YAgSi (P-62m) was studied in DFT-r2SCAN, where its ρ × λ (worst axis) equals 144 ×10⁻¹⁶ Ω m².
Ca4Pt2Zn3 (C2/m) was studied in DFT-r2SCAN, where its ρ × λ (worst axis) equals 30.5 ×10⁻¹⁶ Ω m².
Within DFT-r2SCAN, BaSrCaAu$_2$ (C2/m, no. 12) is found to have a ρ × λ (worst axis) of 42.9 ×10⁻¹⁶ Ω m².
Within DFT-r2SCAN, La6AgGa (I4/mmm) is found to have a ρ × λ (worst axis) of 99.7 ×10⁻¹⁶ Ω m².
Within DFT-r2SCAN, IrCu$_2$Zn (P4/mmm, no. 123) is found to have a ρ × λ (worst axis) of 9.18 ×10⁻¹⁶ Ω m².
Within DFT-r2SCAN, Ca$_3$Sn$_{13}$ (Amm2, no. 38) is found to have a ρ × λ (worst axis) of 27.2 ×10⁻¹⁶ Ω m².
Y4ScIn5 (P4/mmm) was studied in DFT-r2SCAN, where its ρ × λ (worst axis) equals 42.9 ×10⁻¹⁶ Ω m².
Sr$_7$Au$_3$ (P6$_3$mc, no. 186) was studied in DFT-r2SCAN, where its ρ × λ (worst axis) equals 42.2 ×10⁻¹⁶ Ω m².
Within DFT-r2SCAN, CeCd2 (P6/mmm) is found to have a ρ × λ (worst axis) of 29.7 ×10⁻¹⁶ Ω m² and a transport spin polarization of 11 %.
Within DFT-r2SCAN, Nb3Se3S (P63/m) is found to have a ρ × λ (worst axis) of 129 ×10⁻¹⁶ Ω m².
Pt$_2$Ag$_3$Au$_4$ (C2/m, no. 12) was studied in DFT-r2SCAN, where its ρ × λ (worst axis) equals 15.1 ×10⁻¹⁶ Ω m².
Within DFT-r2SCAN, SrMg$_2$Ga (P4/nmm, no. 129) is found to have a ρ × λ (worst axis) of 72.1 ×10⁻¹⁶ Ω m².